crystal, symmetry, system, theory, remark, surface formation energy [J/m²]
BaRh5P3(001) slab, #63, -, DFT (r2SCAN), -, 1.31
BaCuSn2, Cmcm, (110) surface, DFT (r2SCAN), -, 0.60
CaSnSe2(0001) slab, #166, -, r²SCAN+rVV10, -, 0.37
CuBeGaSe3, Cc, (101) surface, r²SCAN+rVV10, -, 0.57
half-Heusler NbRuSb, F-43m, (331) surface, DFT (r2SCAN), may be polar, 2.12
RaSiO3(001) slab, #2, -, DFT (r2SCAN), -, 0.35
LiSiB, P63mc, (10-10) surface, DFT (r2SCAN), -, 1.27
MnCoAs(100) slab, #62, another cut of the same face, DFT (r2SCAN), -, 1.27
Ba4FeNbO8, Cmmm, (100) surface, r²SCAN+U, -, 0.49
CdZn4S5(01-11) slab, #156, -, DFT (r2SCAN), may be polar, 0.56
ZrZn2Sn(110) slab, #123, -, DFT (r2SCAN), -, 1.11
Sc2Au2Sn, P4/mbm, (201) surface, DFT (r2SCAN), -, 1.11
Th2B2C3, Pnnm, (121) surface, DFT (r2SCAN), -, 1.19
Hg3Se2Cl2(100) slab, #199, -, r²SCAN+rVV10, -, 0.41
clinopyroxene CaMnSi2O6(11-1) slab, -, -, DFT (r2SCAN), -, 1.04
Zr3Zn11(011) slab, #71, -, DFT (r2SCAN), -, 1.52
TiGa6, P63/mmc, (10-11) surface, DFT (r2SCAN), -, 0.84
Ba3Ca2Si2N6(111) slab, #15, -, DFT (r2SCAN), -, 0.98
cubic spinel Zn2GeO4(100) slab, -, -, DFT (r2SCAN), -, 1.06
BaSnF6(11-20) slab, #166, -, r²SCAN+rVV10, -, 0.38
Hf2Ta2Al3(11-21) slab, #191, -, DFT (r2SCAN), -, 2.24
Ti2CoNi(110) slab, #225, -, DFT (r2SCAN), -, 2.01
MgZrO3, R3c, (11-20) surface, DFT (r2SCAN), -, 1.67
ZrCuSiAs, P4/nmm, (112) surface, DFT (r2SCAN), -, 1.40